Calculated properties

formula & system & functional & remark & longitudinal surface stress along the 5.29 Å edge of the surface cell (negative if compressive) [N/m] & diagonal component of the surface stress tensor perpendicular to the 5.29 Å lattice vector (tension taken as positive) [N/m] & absolute in-plane shear surface stress parallel to the 5.29 Å cell edge [N/m] \\
\hline
freestanding (110)-oriented monoclinic ZrO2 (P21/c) thin film with a thickness of 8 cation layers & NH3 coverage of 1 per 39 Å² on each side & r2SCAN+rVV10 & not checked against measurements & -2.43 & 0.67 & 0.02 \\